Calculated properties

r2SCAN+rVV10 run on hydroxylated α-cristobalite SiO2(101) (single silanols, 4.9 OH/nm²), reaction Zr-O-H* + TiCl4 → Zr-O-TiCl3* + HCl (next cycle's ligand exchange; following O-H* + ZrCl4 → O-ZrCl3* + HCl and then O-ZrCl3* + H2O → O-ZrCl2(OH)* + HCl and then O-ZrCl2(OH)* + H2O → O-ZrCl(OH)2* + HCl and then O-ZrCl(OH)2* + H2O → O-Zr(OH)3* + HCl; the grafted Zr is bonded to one O and one OH of the surface), 1.63 nm² cell (remark: other bonds change too) finished: TS bond length of the new H-Cl bond = 1.39 Å, TS bond length of the new Ti-O bond = 1.89 Å, TS bond length of the scissile O-H bond = 1.50 Å, TS bond length of the scissile Ti-Cl bond = 2.64 Å, transition-state ν_imag (lower bound) = 370 cm^-1